RPBE//rev-vdW-DF2 gives the surface reaction CHC(CF3)O* + O* ⟶ CC(CF3)O* + OH* on the Ir(100) slab an Ea relative to separately adsorbed reactants of 0.77 eV.